* dissociative ionization of gas-phase IrF$_3$ by electron impact to give IrF$_2$⁺ + F + 2e⁻: B2GP-PLYP-D3(BJ)//ωB97X-D3(BJ) (remark: not checked against measurements) thermochemical threshold energy at 0 K 13.60 eV
* gas-phase ion-pair formation e⁻ + SiHMeCl2 → SiMeCl2⁺ + H⁻ + e⁻: ωB97M-V//ωB97X-D3(BJ) (remark: not checked against measurements) thermochemical threshold energy at 0 K 10.33 eV